DFT results

Sc2AsO in R-3m by PBEsol => mean density of states in a window of roughly ±0.4 eV centred on E_F 0.398 states/eV per atom
HfTi3Pd2 in P4mm, (110) facet, 6.6 Å thin film by HSE06 => calculated energy band gap 0.0 eV
MoN in P3m1 by HSE06 => mean density of states in a window of roughly ±0.4 eV centred on E_F 0.467 states/eV per atom
BaAgZn2 in R3m, (11-20) facet, 11.2 Å thin film by PET-OMAD-S (machine-learned potential) => E_surf 0.6 J/m2
Ga5AlP4Sb2 in Pmm2, Se substituting for Sb, 1 in 8 by PBEsol => ΔE_sub -0.3 eV
Ti6Al2C in Fm-3m, (111) facet, 18.9 Å thin film by rev-vdW-DF2 => vacuum work function 4.5 eV
Sr2Sc2Bi2S in I4/mmm, neutral Sc vacancy, 35-atom cell by r2SCAN => mean outward relaxation of the nearest neighbours around the defect -0.184 Å, maximum host-atom displacement Δr_max 0.184 Å
SrCo2P4 in I4/mmm by PBEsol => mean density of states in a window of roughly ±0.4 eV centred on E_F 0.539 states/eV per atom
YAuAgAl in F-43m, (110) surface, 7.1 Å film by r2SCAN => vacuum work function 3.7 eV
Sr2Au4CuSi3 in P-4m2, neutral copper-on-gold antisite (site 1 of 3), 30-atom supercell, elemental reference states by PET-OMat-S (machine-learned potential) => formation enthalpy 0.5 eV
Ti3Co in Cmcm, palladium replacing cobalt, 1 in every 6 substituted by PBEsol => mean density of states in a window of roughly ±0.4 eV centred on E_F 1.277 states/eV per atom
Ru2RhPt in P4mm by vdW-DF-cx => mean density of states in a window of roughly ±0.4 eV centred on E_F 1.093 states/eV per atom
YAgSe2 in P-3m1, (11-20) facet, 4.0 Å thin film by r2SCAN => E_surf 0.4 J/m2
BaSrPtGe in R3m by PBEsol => mean density of states in a window of roughly ±0.4 eV centred on E_F 0.773 states/eV per atom
CaTi2O4-type MgAl2O4, phosphorus replacing magnesium, P doping level: 10% by r2SCAN => total spin moment per cell 1 μ_B, maximum local spin moment 0.272 μ_B
YTi2Al4 in I4/mmm, neutral interstitial nitrogen atom, supercell of 28 atoms by r2SCAN => mean density of states in a window of roughly ±0.4 eV centred on E_F 0.725 states/eV per atom